Calculated properties

| compound | space group | theory | result |
|---|---|---|---|
| HfZrTa2Si2 | Cm | PET-MAD-S 1.6 (machine-learned potential) | bulk elastic modulus 152 GPa |
| LiLaRhSb | F-43m | DFT (PBEsol) | electron effective mass m* 0.45 mₑ |